Task: estimate the B2GP-PLYP-D3(BJ)//ωB97X-D3(BJ) result for the gas-phase DI channel e⁻ + SbH₂(SH) → 2e⁻ + SbH(SH)⁺ + H (remark: not checked against measurements).
Answer: minimum energy thermochemically required for the reaction at 0 K 10.30 eV

Q: What does B2GP-PLYP-D3(BJ)//ωB97X-D3(BJ) give for the gas-phase DI channel e⁻ + RuOCl → 2e⁻ + RuCl⁺ + O (remark: not checked against measurements; a ground state's spin is unsure)?
A: The minimum energy thermochemically required for the reaction at 0 K is 13.05 eV.

Task: estimate the ωB97M-V//ωB97X-D3(BJ) result for the gas-phase ion-pair formation e⁻ + HfF4(SMe2) → HfF4⁻ + Me2S⁺ + e⁻ (remark: not checked against measurements).
Answer: minimum energy thermochemically required for the reaction at 0 K 8.96 eV

Q: What does ωB97M-V//ωB97X-D3(BJ) give for the gas-phase ion-pair formation e⁻ + PCl2(OEt) → PCl2⁻ + OEt⁺ (rearranged) + e⁻ (remark: not checked against measurements)?
A: The minimum energy thermochemically required for the reaction at 0 K is 8.40 eV.

Task: estimate the CCSD(T)//ωB97X-D3(BJ) result for the gas-phase ion-pair formation e⁻ + SiI(OMe)2 → SiI(OMe)⁻ + OCH3⁺ (rearranged) + e⁻ (remark: not checked against measurements).
Answer: minimum energy thermochemically required for the reaction at 0 K 9.28 eV

Task: estimate the PBE0-D3(BJ)//ωB97X-D3(BJ) result for the gas-phase dissociative ionization e⁻ + MoCl4(OMe) → MoCl3(OMe)⁺ + Cl + 2 e⁻ (remark: not checked against measurements).
Answer: minimum energy thermochemically required for the reaction at 0 K 10.42 eV

Q: What does ωB97M-V//ωB97X-D3(BJ) give for the gas-phase dissociative electron attachment e⁻ + SnMe(NH2) → Sn(NH2) + CH3⁻ (remark: not checked against measurements)?
A: The minimum energy thermochemically required for the reaction at 0 K is 2.42 eV.

Q: What does r2SCAN-D4//ωB97X-D3(BJ) give for the gas-phase dissociative electron attachment e⁻ + Rh(OMe)2 → Rh(OMe) + OCH3⁻ (remark: not checked against measurements)?
A: The minimum energy thermochemically required for the reaction at 0 K is 1.86 eV.